Pd2Pt2Al (C2/m) by HSE06 → bulk modulus K 210 GPa
La2PTe (P4/mmm) by PET-OMat-S (machine-learned potential) → bulk modulus K 66 GPa
Cu2GeMgTe4 (I-42m) by optPBE-vdW → bulk modulus K 43 GPa
cesium hexafluoroiodate(V) (CsIF6) (R-3m) by SevenNet-l3i5 (machine-learned potential) → bulk modulus K 15 GPa
In5GaAs6 (P31m) by PET-OMat-S (machine-learned potential) → bulk modulus K 49 GPa
potassium lead selenide (K3PbSe3) (C2/m) by PET-MAD-S 1.6 (machine-learned potential) → bulk modulus K 16 GPa
sodium calcium aluminum hydride (NaCaAlH6) (F-43m) by PET-OMAD-S+D3(BJ) (machine-learned potential) → bulk modulus K 50 GPa
V-Cu compound V2Cu (Fmmm) by PBEsol → bulk modulus K 186 GPa
strontium gallium germanide (Sr2Ga3Ge) (Pmm2) by PET-OMat-S (machine-learned potential) → bulk modulus K 42 GPa
Ag2GaInO4 (P-3m1) by PBEsol → bulk modulus K 135 GPa
C6MoRuSi4 (P3m1) by HSE06 → bulk modulus K 233 GPa
Rh-Co-Ga compound Rh3CoGa2 (P2/m) by SevenNet-l3i5 (machine-learned potential) → bulk modulus K 204 GPa
W-Pt compound WPt (P4/nmm) by HSE06 → bulk modulus K 299 GPa
zirconium nitride (Zr3N) (R-3c) by MACE-MPA-0 (machine-learned potential) → bulk modulus K 135 GPa
TiVGe (Ima2) by MACE-MPA-0 (machine-learned potential) → bulk modulus K 143 GPa
GaNbO4 (F-43m) by PBEsol → bulk modulus K 92 GPa
Br5H2In (P1) by rVV10 → bulk modulus K 10 GPa
CuMgNaSe4Sn (I-4) by PET-MAD-S 1.6 (machine-learned potential) → bulk modulus K 43 GPa
Y2CoGa3 (Cm) by PET-OMat-S (machine-learned potential) → bulk modulus K 79 GPa
Ca2H2Se (P-3m1) by MACE-MPA-0 (machine-learned potential) → bulk modulus K 46 GPa
TiSi4C5 (I-4) by PBEsol → bulk modulus K 207 GPa
AsGa4In3P6 (R3m) by PET-OMat-S (machine-learned potential) → bulk modulus K 65 GPa
manganese cobalt germanide (Mn3Co4Ge) (I4/mmm) by PET-OMat-S (machine-learned potential) → bulk modulus K 214 GPa
CdHgSTe (Pm) by Stillinger-Weber (force field) → bulk modulus K 50 GPa
CoGaAl2 (Cmcm) by SevenNet-l3i5 (machine-learned potential) → bulk modulus K 98 GPa
scandium telluride (Sc2Te) (P6_3/mmc) by PBEsol → bulk modulus K 60 GPa
sodium potassium silver oxide (NaK2AgO2) (I4/mmm) by PET-OMat-S (machine-learned potential) → bulk modulus K 29 GPa
PtSi4C4Sn (P3m1) by r²SCAN → bulk modulus K 180 GPa
In3Ni3Rh3Sc2Y (Imm2) by SevenNet-l3i5 (machine-learned potential) → bulk modulus K 122 GPa
In7P5As2 (R3m) by PBEsol → bulk modulus K 63 GPa
Cd3Mg2Se2Te3 (Imm2) by SevenNet-l3i5 (machine-learned potential) → bulk modulus K 35 GPa
sodium aluminum indium hydride (Na2AlInH8) (Amm2) by PET-OMat-S (machine-learned potential) → bulk modulus K 12 GPa